TlSrPS4 (Pnma) was studied in r²SCAN+rVV10, where its Tl a-axis RMS displacement at 298 K equals 0.182 Å, its rms vibrational amplitude of Tl in the b direction at 298 K equals 0.191 Å, its √⟨u_c²⟩ of Tl at 298 K equals 0.151 Å, its Sr a-axis RMS displacement at 298 K equals 0.132 Å, its rms vibrational amplitude of Sr in the b direction at 298 K equals 0.158 Å and its √⟨u_c²⟩ of Sr at 298 K equals 0.122 Å.
Within r²SCAN+rVV10, BaSr4S5 (Immm) is found to have a S a-axis RMS displacement at 298 K of 0.094 Å, an rms vibrational amplitude of S in the b direction at 298 K of 0.095 Å and a √⟨u_c²⟩ of S at 298 K of 0.094 Å.
Within DFT-r2SCAN, Sr2AuF6 (Cmce) is found to have a F a-axis RMS displacement at 298 K of 0.120 Å, an rms vibrational amplitude of F in the b direction at 298 K of 0.120 Å and a √⟨u_c²⟩ of F at 298 K of 0.120 Å.
Within DFT-r2SCAN, Sr4GaRuO8 (Cmmm) is found to have a Ru a-axis RMS displacement at 298 K of 0.052 Å, an rms vibrational amplitude of Ru in the b direction at 298 K of 0.058 Å, a √⟨u_c²⟩ of Ru at 298 K of 0.052 Å, an O a-axis RMS displacement at 298 K of 0.091 Å, an rms vibrational amplitude of O in the b direction at 298 K of 0.086 Å and a √⟨u_c²⟩ of O at 298 K of 0.091 Å.
Within DFT-r2SCAN, Ca2ScNbO6 (P21/c) is found to have a Nb a-axis RMS displacement at 298 K of 0.058 Å, an rms vibrational amplitude of Nb in the b direction at 298 K of 0.056 Å, a √⟨u_c²⟩ of Nb at 298 K of 0.058 Å, an O a-axis RMS displacement at 298 K of 0.080 Å, an rms vibrational amplitude of O in the b direction at 298 K of 0.081 Å and a √⟨u_c²⟩ of O at 298 K of 0.083 Å.
Ag2ZnFeF7 weberite was studied in r²SCAN+U, where its Ag a-axis RMS displacement at 298 K equals 0.131 Å, its rms vibrational amplitude of Ag in the b direction at 298 K equals 0.149 Å, its √⟨u_c²⟩ of Ag at 298 K equals 0.161 Å, its Zn a-axis RMS displacement at 298 K equals 0.095 Å, its rms vibrational amplitude of Zn in the b direction at 298 K equals 0.101 Å and its √⟨u_c²⟩ of Zn at 298 K equals 0.106 Å.
Within r²SCAN+rVV10, CsTmCdTe3 (Cmcm) is found to have a Cs a-axis RMS displacement at 298 K of 0.150 Å, an rms vibrational amplitude of Cs in the b direction at 298 K of 0.143 Å, a √⟨u_c²⟩ of Cs at 298 K of 0.181 Å, a Tm a-axis RMS displacement at 298 K of 0.103 Å, an rms vibrational amplitude of Tm in the b direction at 298 K of 0.132 Å and a √⟨u_c²⟩ of Tm at 298 K of 0.106 Å.
Within DFT-r2SCAN, Ba3MgIrO6 (R-3c) is found to have a √⟨u_c²⟩ of Ba at 298 K of 0.081 Å, an rms thermal displacement of Ba atoms normal to the c axis at 298 K of 0.080 Å, a √⟨u_c²⟩ of Mg at 298 K of 0.076 Å, an rms thermal displacement of Mg atoms normal to the c axis at 298 K of 0.087 Å, a √⟨u_c²⟩ of Ir at 298 K of 0.056 Å and an rms thermal displacement of Ir atoms normal to the c axis at 298 K of 0.061 Å.
Sr2HfO4 (P42/ncm) was studied in DFT-r2SCAN, where its √⟨u_c²⟩ of Sr at 298 K equals 0.072 Å, its rms thermal displacement of Sr atoms normal to the c axis at 298 K equals 0.093 Å, its √⟨u_c²⟩ of Hf at 298 K equals 0.070 Å, its rms thermal displacement of Hf atoms normal to the c axis at 298 K equals 0.055 Å, its √⟨u_c²⟩ of O at 298 K equals 0.096 Å and its rms thermal displacement of O atoms normal to the c axis at 298 K equals 0.105 Å.
NdPd2Si2 (I4/mmm) was studied in DFT-r2SCAN, where its √⟨u_c²⟩ of Nd at 298 K equals 0.074 Å, its rms thermal displacement of Nd atoms normal to the c axis at 298 K equals 0.072 Å, its √⟨u_c²⟩ of Pd at 298 K equals 0.079 Å, its rms thermal displacement of Pd atoms normal to the c axis at 298 K equals 0.083 Å, its √⟨u_c²⟩ of Si at 298 K equals 0.077 Å and its rms thermal displacement of Si atoms normal to the c axis at 298 K equals 0.078 Å.
VNiP (Pnma) was studied in DFT-r2SCAN, where its V a-axis RMS displacement at 298 K equals 0.064 Å, its rms vibrational amplitude of V in the b direction at 298 K equals 0.068 Å, its √⟨u_c²⟩ of V at 298 K equals 0.063 Å, its Ni a-axis RMS displacement at 298 K equals 0.065 Å, its rms vibrational amplitude of Ni in the b direction at 298 K equals 0.064 Å and its √⟨u_c²⟩ of Ni at 298 K equals 0.065 Å.
Within r²SCAN+rVV10, SrLaAgTe2Se (Cmcm) is found to have a La a-axis RMS displacement at 298 K of 0.088 Å, an rms vibrational amplitude of La in the b direction at 298 K of 0.107 Å, a √⟨u_c²⟩ of La at 298 K of 0.094 Å, a Te a-axis RMS displacement at 298 K of 0.101 Å, an rms vibrational amplitude of Te in the b direction at 298 K of 0.099 Å and a √⟨u_c²⟩ of Te at 298 K of 0.111 Å.
Within r²SCAN+rVV10, scandium oxybromide (ScOBr) (Pmmn) is found to have a Sc a-axis RMS displacement at 298 K of 0.072 Å, an rms vibrational amplitude of Sc in the b direction at 298 K of 0.071 Å, a √⟨u_c²⟩ of Sc at 298 K of 0.102 Å, an O a-axis RMS displacement at 298 K of 0.076 Å, an rms vibrational amplitude of O in the b direction at 298 K of 0.070 Å and a √⟨u_c²⟩ of O at 298 K of 0.110 Å.
Within DFT-r2SCAN, plutonium(III) phosphate monazite is found to have a Pu a-axis RMS displacement at 298 K of 0.068 Å, an rms vibrational amplitude of Pu in the b direction at 298 K of 0.067 Å, a √⟨u_c²⟩ of Pu at 298 K of 0.068 Å, a P a-axis RMS displacement at 298 K of 0.062 Å, an rms vibrational amplitude of P in the b direction at 298 K of 0.066 Å and a √⟨u_c²⟩ of P at 298 K of 0.065 Å.
Within DFT-r2SCAN, La3SbO7 (Cmcm) is found to have an O a-axis RMS displacement at 298 K of 0.101 Å, an rms vibrational amplitude of O in the b direction at 298 K of 0.112 Å and a √⟨u_c²⟩ of O at 298 K of 0.081 Å.
Within r²SCAN+rVV10, C13H14Cl2CoN2 (Imm2) is found to have a Cl a-axis RMS displacement at 298 K of 0.155 Å, an rms vibrational amplitude of Cl in the b direction at 298 K of 0.178 Å and a √⟨u_c²⟩ of Cl at 298 K of 0.172 Å.
Within DFT-r2SCAN, BaHgO2 (R-3m) is found to have a √⟨u_c²⟩ of Ba at 298 K of 0.123 Å, an rms thermal displacement of Ba atoms normal to the c axis at 298 K of 0.116 Å, a √⟨u_c²⟩ of Hg at 298 K of 0.101 Å, an rms thermal displacement of Hg atoms normal to the c axis at 298 K of 0.141 Å, a √⟨u_c²⟩ of O at 298 K of 0.106 Å and an rms thermal displacement of O atoms normal to the c axis at 298 K of 0.149 Å.
BaGd2S4 (Pnma) was studied in r²SCAN+rVV10, where its S a-axis RMS displacement at 298 K equals 0.096 Å, its rms vibrational amplitude of S in the b direction at 298 K equals 0.087 Å and its √⟨u_c²⟩ of S at 298 K equals 0.094 Å.
Rb6H5Cl (C2/m) was studied in r²SCAN+rVV10, where its Rb a-axis RMS displacement at 298 K equals 0.176 Å, its rms vibrational amplitude of Rb in the b direction at 298 K equals 0.177 Å, its √⟨u_c²⟩ of Rb at 298 K equals 0.177 Å, its H a-axis RMS displacement at 298 K equals 0.218 Å, its rms vibrational amplitude of H in the b direction at 298 K equals 0.218 Å and its √⟨u_c²⟩ of H at 298 K equals 0.218 Å.
MoRu3 (P63/mmc) was studied in DFT-r2SCAN, where its √⟨u_c²⟩ of Mo at 298 K equals 0.061 Å, its rms thermal displacement of Mo atoms normal to the c axis at 298 K equals 0.056 Å, its √⟨u_c²⟩ of Ru at 298 K equals 0.056 Å and its rms thermal displacement of Ru atoms normal to the c axis at 298 K equals 0.052 Å.
Mn3Cr3O8 (C2/m) was studied in r²SCAN+U, where its O a-axis RMS displacement at 298 K equals 0.073 Å, its rms vibrational amplitude of O in the b direction at 298 K equals 0.071 Å and its √⟨u_c²⟩ of O at 298 K equals 0.071 Å.
Ba2SnS4 (P21/c) was studied in r²SCAN+rVV10, where its S a-axis RMS displacement at 298 K equals 0.137 Å, its rms vibrational amplitude of S in the b direction at 298 K equals 0.131 Å and its √⟨u_c²⟩ of S at 298 K equals 0.121 Å.
Within DFT-r2SCAN, RbF·H2O (Pnma) is found to have a Rb a-axis RMS displacement at 298 K of 0.159 Å, an rms vibrational amplitude of Rb in the b direction at 298 K of 0.171 Å, a √⟨u_c²⟩ of Rb at 298 K of 0.154 Å, an O a-axis RMS displacement at 298 K of 0.240 Å, an rms vibrational amplitude of O in the b direction at 298 K of 0.176 Å and a √⟨u_c²⟩ of O at 298 K of 0.206 Å.
BaGeSiS4 (P21/m) was studied in r²SCAN+rVV10, where its Si a-axis RMS displacement at 298 K equals 0.113 Å, its rms vibrational amplitude of Si in the b direction at 298 K equals 0.100 Å, its √⟨u_c²⟩ of Si at 298 K equals 0.108 Å, its S a-axis RMS displacement at 298 K equals 0.132 Å, its rms vibrational amplitude of S in the b direction at 298 K equals 0.123 Å and its √⟨u_c²⟩ of S at 298 K equals 0.121 Å.
D1a WNi4 was studied in DFT-r2SCAN, where its √⟨u_c²⟩ of W at 298 K equals 0.053 Å, its rms thermal displacement of W atoms normal to the c axis at 298 K equals 0.054 Å, its √⟨u_c²⟩ of Ni at 298 K equals 0.062 Å and its rms thermal displacement of Ni atoms normal to the c axis at 298 K equals 0.062 Å.
AlSiTe3 (P-31m) was studied in r²SCAN+rVV10, where its √⟨u_c²⟩ of Al at 298 K equals 0.146 Å, its rms thermal displacement of Al atoms normal to the c axis at 298 K equals 0.106 Å, its √⟨u_c²⟩ of Si at 298 K equals 0.133 Å, its rms thermal displacement of Si atoms normal to the c axis at 298 K equals 0.092 Å, its √⟨u_c²⟩ of Te at 298 K equals 0.129 Å and its rms thermal displacement of Te atoms normal to the c axis at 298 K equals 0.099 Å.
Li3LaBi2 (P-3m1) was studied in DFT-r2SCAN, where its √⟨u_c²⟩ of Li at 298 K equals 0.163 Å, its rms thermal displacement of Li atoms normal to the c axis at 298 K equals 0.152 Å, its √⟨u_c²⟩ of La at 298 K equals 0.095 Å, its rms thermal displacement of La atoms normal to the c axis at 298 K equals 0.096 Å, its √⟨u_c²⟩ of Bi at 298 K equals 0.101 Å and its rms thermal displacement of Bi atoms normal to the c axis at 298 K equals 0.097 Å.
stannite-type copper manganese tin sulfide was studied in DFT-r2SCAN, where its √⟨u_c²⟩ of S at 298 K equals 0.099 Å and its rms thermal displacement of S atoms normal to the c axis at 298 K equals 0.102 Å.
Within DFT-r2SCAN, LaInS3 (Pnma) is found to have a S a-axis RMS displacement at 298 K of 0.092 Å, an rms vibrational amplitude of S in the b direction at 298 K of 0.089 Å and a √⟨u_c²⟩ of S at 298 K of 0.090 Å.
BaAuF6 (P-1) was studied in DFT-r2SCAN, where its F a-axis RMS displacement at 298 K equals 0.122 Å, its rms vibrational amplitude of F in the b direction at 298 K equals 0.131 Å and its √⟨u_c²⟩ of F at 298 K equals 0.130 Å.
Mg2CoV2O8 (Cmce) was studied in r²SCAN+U, where its Mg a-axis RMS displacement at 298 K equals 0.070 Å, its rms vibrational amplitude of Mg in the b direction at 298 K equals 0.077 Å, its √⟨u_c²⟩ of Mg at 298 K equals 0.079 Å, its Co a-axis RMS displacement at 298 K equals 0.070 Å, its rms vibrational amplitude of Co in the b direction at 298 K equals 0.087 Å and its √⟨u_c²⟩ of Co at 298 K equals 0.064 Å.
Within DFT-r2SCAN, Ca2P2S6 (P21/c) is found to have a Ca a-axis RMS displacement at 298 K of 0.123 Å, an rms vibrational amplitude of Ca in the b direction at 298 K of 0.113 Å, a √⟨u_c²⟩ of Ca at 298 K of 0.130 Å, a P a-axis RMS displacement at 298 K of 0.096 Å, an rms vibrational amplitude of P in the b direction at 298 K of 0.093 Å and a √⟨u_c²⟩ of P at 298 K of 0.100 Å.